compound, space group, method, result, observed
rutile tin dioxide, -, rigid-ion Morse (force field), single-crystal elastic constant C44 125.4 GPa; polycrystalline Poisson's ratio ν (Hill average) 0.269, "C44 = 103.1 GPa (cassiterite (rutile structure), 298 K), Poisson's ratio = 0.29 (298 K)"
Tl2Te5, I4/m, DFT-PBEsol, length of lattice vector a 7.964 Å; cell parameter along the c axis 7.402 Å; density ρ 7.404 g/cm3; mean nearest-neighbor separation 2.923 Å, -